## Sn₃PtS₈ (P2/m)
DFT-r2SCAN results
logarithmic average phonon frequency ω_log at a doping of 0.05 electrons per atom in r2SCAN: 19.8 meV

## ReW₃Sc (R3m)
DFT-r2SCAN results
net magnetization: 0.00 μ_B/atom